First-principles data

compound  system  method  remark  result
elementary step AlI3* → AlI2* + I* on the Al/Ni-terminated NiAl(110) surface precovered by 1.2 iPr-amd nm⁻²  1.64 nm² cell, iPr-amd: N,N'-diisopropylacetamidinate  harmonic transition-state theory on rev-vdW-DF2  this method missed its lab check on clean surfaces' barriers; no saddle was found on the path; may be too fast, as any rise to the separated fragments isn't counted  log10 of the reaction probability per collision from the gas (300 °C, if the layer doesn't block it) 0.0
dissociation of adsorbed MoO2I2 into adsorbed MoOI2 and O on B-precovered Mo(321) (16.2 B atoms per nm²)  supercell area of 1.11 nm²  harmonic transition-state theory on optB88-vdW//rev-vdW-DF2  the same calculation in rev-vdW-DF2 missed its lab check on clean surfaces' barriers; the saddle has no imaginary mode on a rigid slab; the surface itself rearranges; the search may have missed a lower arrangement of the layer; may be too fast, as any rise to the separated fragments isn't counted  log10 of the reaction probability per collision from the gas (300 °C) 0.0
H loss from Si3H8* to give SiH3SiHSiH3* and H* on the Si-terminated (112) facet of tetragonal-phase WSi2 already carrying 6.4 Br adatoms per nm²  supercell area of 1.24 nm²  harmonic transition-state theory on RPBE//rev-vdW-DF2  the layer has a lower arrangement that the search missed; the surface itself rearranges; the layer rearranges into a higher form than its reference, and a lower one may exist  log10 of the reaction probability per collision from the gas (300 °C, if the layer doesn't block it) -25.7
the reaction N2H4* → 2 NH2* on Ru(0001) precovered with 1.3 chd per nm²  1.59 nm² cell, chd: 1,3-cyclohexadiene  harmonic transition-state theory on optB88-vdW//rev-vdW-DF2  the same calculation in rev-vdW-DF2 missed its lab check on clean surfaces' barriers; the search may have missed a lower arrangement of the layer; any barrier to entering the layer is left out  log10 of the reaction probability per collision from the gas (300 °C, if the layer doesn't block it) 0.0
AlH(CH3)2* dissociation to Al(CH3)2* and H* on the Al/Sc-terminated Al3Sc(111) surface with 10.3 preadsorbed Sc atoms per nm²  supercell area of 1.16 nm²  harmonic transition-state theory on rev-vdW-DF2  this method missed its lab check on clean surfaces' barriers  log10 of the reaction probability per collision from the gas (300 °C) 0.0
CH3CH2I* → C2H5* + I* on Ir(111) already carrying 2.9 × 10¹⁴ PF3/cm²  supercell area of 1.03 nm²  harmonic transition-state theory on optB88-vdW//rev-vdW-DF2  the same calculation in rev-vdW-DF2 missed its lab check on clean surfaces' barriers; any barrier to entering the layer is left out  log10 of the reaction probability per collision from the gas (300 °C, if the layer doesn't block it) 0.0
breakdown of Ni(PF3)4 already adsorbed on Ni/Si-terminated NiSi(111) into Ni(PF3)3* and PF3*  -  harmonic transition-state theory on RPBE//rev-vdW-DF2  -  log10 of the reaction probability per collision from the gas (300 °C) -21.8
reaction Ti(CH3)2Cp2* → Ti(CH2)(CH3)Cp2* + H* on Si-terminated C54-TiSi2(111) precovered with 8.8 Si per nm²  supercell area of 1.82 nm²  harmonic transition-state theory on rev-vdW-DF2  this method missed its lab check on clean surfaces' barriers; the search may have missed a lower arrangement of the layer; only an estimate, as no saddle converged; may be too fast, as any rise to the separated fragments isn't counted  log10 of the reaction probability per collision from the gas (300 °C) -4.1
reaction AlH3(N(CH3)3)* → AlH2(N(CH3)3)* + H* on Al/Rh-terminated RhAl(110) precovered with 15.8 Al per nm²  supercell area of 1.01 nm²  harmonic transition-state theory on RPBE//rev-vdW-DF2  the barrier may be too high, as the path starts above the reactants' lowest state; the surface itself rearranges; may be too fast, as any rise to the separated fragments isn't counted  log10 of the reaction probability per collision from the gas (300 °C) -5.5
reaction CO* → C* + O* on Si-terminated NiSi2(111) precovered with 7.8 CO per nm²  supercell area of 1.15 nm²  harmonic transition-state theory on r2SCAN+rVV10//rev-vdW-DF2  the same calculation in rev-vdW-DF2 missed its lab check on clean surfaces' barriers; the layer has a lower arrangement that the search missed; the surface itself rearranges; the layer is metastable  log10 of the reaction probability per collision from the gas (300 °C, if the layer doesn't block it) -12.7
dissociation of adsorbed CH3OH into adsorbed CH2OH and H on F-precovered Rh(111) (11.9 F atoms per nm²)  supercell area of 1.01 nm²  harmonic transition-state theory on rev-vdW-DF2  this method missed its lab check on clean surfaces' barriers; the barrier may be too high, as the path starts above the reactants' lowest state; any barrier to entering the layer is left out; only an estimate, as no saddle converged  log10 of the reaction probability per collision from the gas (300 °C, if the layer doesn't block it) -5.2
H loss from SiH3CH3* to give SiH2CH3* and H* on the Si-terminated (112) facet of tetragonal-phase MoSi2 already carrying 6.5 Br adatoms per nm²  supercell area of 1.24 nm²  harmonic transition-state theory on RPBE//rev-vdW-DF2  the layer has a lower arrangement that the search missed; the surface itself rearranges; the layer rearranges into a higher form than its reference, and a lower one may exist  log10 of the reaction probability per collision from the gas (300 °C, if the layer doesn't block it) -23.6
Si3H8* → SiH3SiH2SiH2* + H* on Co/Si-terminated CoSi(100) with 3.4 preadsorbed CO per nm²  supercell area of 1.17 nm²  harmonic transition-state theory on optB88-vdW//rev-vdW-DF2  the same calculation in rev-vdW-DF2 missed its lab check on clean surfaces' barriers  log10 of the reaction probability per collision from the gas (300 °C, if the layer doesn't block it) 0.0
HI* → H* + I* on Si-terminated TaSi2(10-12) with 6.5 I/nm² preadsorbed  supercell area of 1.53 nm²  harmonic transition-state theory on RPBE//rev-vdW-DF2  the barrier may be too high, as the path starts above the reactants' lowest state; the layer rearranges into a higher form than its reference, and a lower one may exist; the search may have missed a lower arrangement of the layer  log10 of the reaction probability per collision from the gas (300 °C, if the layer doesn't block it) -16.5
reaction Pt(CH2CHCH2)2* → Pt(CH2CHCH2)(CH2CHCH)* + H* on Si-terminated PtSi(011) (axes b < a < c) precovered with 3.8 CH3 per nm²  supercell area of 1.58 nm²  harmonic transition-state theory on optB88-vdW//rev-vdW-DF2  the same calculation in rev-vdW-DF2 missed its lab check on clean surfaces' barriers; the barrier may be too high, as the path starts above the reactants' lowest state; the layer rearranges into a higher form than its reference, and a lower one may exist; the barrier may be too low, as DFT didn't follow the whole path; may be too fast, as any rise to the separated fragments isn't counted  log10 of the reaction probability per collision from the gas (300 °C, if the layer doesn't block it) 0.0
the reaction IrCl(CO)3* → IrCl(CO)2* + CO* on Al/Ir-terminated IrAl(110) precovered with 7.8 H per nm²  1.02 nm² cell  harmonic transition-state theory on optB88-vdW//rev-vdW-DF2  the same calculation in rev-vdW-DF2 missed its lab check on clean surfaces' barriers; the layer rearranges into a higher form than its reference, and a lower one may exist; may be too fast, as any rise to the separated fragments isn't counted; further bonds break past the saddle  log10 of the reaction probability per collision from the gas (300 °C, if the layer doesn't block it) 0.0
reaction Ru(acac)2(CO)2* → Ru(acac)(CO)2* + acac* on Al-terminated RuAl(100) precovered with 2.5 CH3 per nm²  1.61 nm² cell, acac: acetylacetonate  harmonic transition-state theory on rev-vdW-DF2  this method missed its lab check on clean surfaces' barriers; any barrier to entering the layer is left out; may be too fast, as any rise to the separated fragments isn't counted  log10 of the reaction probability per collision from the gas (300 °C, if the layer doesn't block it) 0.0
reaction Ni(CH2CHCH2)(Cp)* → Ni(Cp)* + CH2CHCH2* on Ni-terminated δ-Ni2Si(100) (axes b < a < c) precovered with 22.9 Ni per nm²  supercell area of 1.05 nm²  harmonic transition-state theory on rev-vdW-DF2  this method missed its lab check on clean surfaces' barriers; the barrier may be too high, as the path starts above the reactants' lowest state; the program warned about an electronic state; no saddle was found on the path; may be too fast, as any rise to the separated fragments isn't counted  log10 of the reaction probability per collision from the gas (300 °C) 0.0
SiH2I2(a) → SiH2I(a) + I(a) on Si-terminated NbSi2(10-12) predosed to a coverage of 9.1 Cl atoms/nm²  supercell area of 1.53 nm²  harmonic transition-state theory on rev-vdW-DF2  this method missed its lab check on clean surfaces' barriers; the layer has a lower arrangement that the search missed; the surface itself rearranges; counts from the reactant's rearranged layer; the top may be too high, as its layer is in a higher form than the reactant's; the search may have missed a lower arrangement of the layer; may include a further rebuilding of the surface  log10 of the reaction probability per collision from the gas (300 °C, if the layer doesn't block it) -25.8
the reaction Co(iPr-amd)2* → Co(CH3CH(CH3)NC(CH2)NCH(CH3)CH3)(iPr-amd)* + H* on Si-terminated CoSi2(111) precovered with 4.0 I per nm²  1.49 nm² cell, iPr-amd: N,N'-diisopropylacetamidinate  harmonic transition-state theory on r2SCAN+rVV10//rev-vdW-DF2  the same calculation in rev-vdW-DF2 missed its lab check on clean surfaces' barriers; any barrier to entering the layer is left out; may be too fast, as any rise to the separated fragments isn't counted; may be bound too weakly, as this method favours another spin  log10 of the reaction probability per collision from the gas (300 °C, if the layer doesn't block it) -13.0
the reaction AlI3* → AlI2* + I* on Al-terminated γ-TiAl(110) precovered with 8.8 Cl per nm²  1.37 nm² cell  harmonic transition-state theory on RPBE//rev-vdW-DF2  the layer has a lower arrangement that the search missed; the surface itself rearranges; the layer rearranges into a higher form than its reference, and a lower one may exist; the search may have missed a lower arrangement of the layer; may include a further rebuilding of the surface; the layer is metastable; any barrier to entering the layer is left out; may be too fast, as any rise to the separated fragments isn't counted  log10 of the reaction probability per collision from the gas (300 °C, if the layer doesn't block it) -8.6
Cu(111)-mediated dissociation BH2N(C(CH3)(NCH(CH3)2))(CH(CH3)2)_ad → BHN(C(CH3)(NCH(CH3)2))(CH(CH3)2)_ad + H_ad  -  harmonic transition-state theory on optB88-vdW//rev-vdW-DF2  the same calculation in rev-vdW-DF2 missed its lab check on barriers  log10 of the reaction probability per collision from the gas (300 °C) -2.1
reaction Si2H6* → SiH3SiH2* + H* on Ru/Si-terminated CsCl-type RuSi(110) with 6.2 CO per nm² preadsorbed  supercell area of 0.97 nm²  harmonic transition-state theory on optB88-vdW//rev-vdW-DF2  the same calculation in rev-vdW-DF2 missed its lab check on clean surfaces' barriers; the saddle has no imaginary mode on a rigid slab; any barrier to entering the layer is left out  log10 of the reaction probability per collision from the gas (300 °C, if the layer doesn't block it) -1.4
the reaction Si3H8* → SiH3SiH2SiH2* + H* on Si-terminated MnP-type RhSi(011) (axes b < a < c) precovered with 10.1 F per nm²  1.58 nm² cell  harmonic transition-state theory on rev-vdW-DF2  this method missed its lab check on clean surfaces' barriers; the layer has a lower arrangement that the search missed; the surface itself rearranges; counts from the reactant's rearranged layer; may include a further rebuilding of the surface; a lower path, on which other bonds change too, may exist; the barrier may be too low, as DFT didn't follow the whole path; any barrier to entering the layer is left out; DFT didn't follow the whole path  log10 of the reaction probability per collision from the gas (300 °C, if the layer doesn't block it) 0.0